Pd at the Σ9 (111)/(-1-15)[1-10] asymmetric tilt grain boundary in fcc Cu, one solute atom per 1.00 nm²
functional: DFT-r2SCAN
remark: not checked against measurements
segregation energy to the free surface, referenced to a substitutional solute in bulk Cu, without solute migration to another surface site after cleavage (negative favours segregation): -0.20 eV